Within r2SCAN+U, Al2TiV2O10 (P-1) (temperature: 300) is found to have a c-axis lattice thermal conductivity at 300 K from the Boltzmann transport equation with r2SCAN+U of 10.46 W/m-K.